DFT results

Compound, Case, Method, Remark, Result
"hydroxylated β-Ga₂O₃(010) (5.8 terminal OH/nm², 5.8 bridging OH/nm²)", "C atom (in CHO2; bonded to H and 2 O) of the adsorbed product of the step OH* + HCOOH → O2CH* + H2O, coverage 0.73 × 10¹⁴ cm⁻²", r2SCAN ΔSCF on r2SCAN+rVV10 geometries, "its lab check passed, but had no case like this; the product may have lower forms; less sure, as electrons probably drifted into a level that the hole pulls down", "C 1s core-level binding energy (CLBE, from the surface's pre-adsorption vacuum level, aligned to one measured peak) 293.88 eV"
non-crystalline In–Ga–Zn oxide with [In]:[Ga]:[Zn] = 3:2:1, "In atom (bonded to 6 O; 2.74 Å from the defect) at interstitial H (charge -1; as a hydroxyl; nearest metals In at 2.6 Å, In at 2.6 Å, Ga at 2.7 Å, In at 2.7 Å and Ga at 3.0 Å)", r2SCAN, "such values missed their lab check, which had only other elements; a learned potential made the glass; it may ionize in a larger cell; metals trap two of the electrons, and in HSE06 such forms are almost never as stable as charge +1", C_Q (e²qQ/h) of ¹¹⁵In -127 MHz; asymmetry parameter of the nuclear quadrupole interaction 0.57